DFT results

Within SevenNet-0 (machine-learned potential), Ag2CS3 in P21/m, monoclinic is found to have an elastic Debye temperature of 150.7 K. Within MACE-MPA-0 (machine-learned potential), Mg2ZrS4 in C2/m is found to have an elastic Debye temperature of 326.5 K. Within PBEsol, Ti2TaMoC4 in P2/m is found to have an elastic Debye temperature of 761.7 K. Within PBEsol, Cd3Zn2SeTe4 in I-4m2 is found to have an elastic Debye temperature of 184.4 K. K4H3Br in Pmmm, orthorhombic was studied in PBEsol, where its elastic Debye temperature equals 248.7 K. Within PBEsol, Mg2NiO3 in Immm is found to have an elastic Debye temperature of 770.2 K. Within SevenNet-0 (machine-learned potential), Al3PAsSb in Cm, monoclinic is found to have an elastic Debye temperature of 321.5 K. CaMoS4 in I41/a was studied in PBEsol, where its elastic Debye temperature equals 234.3 K.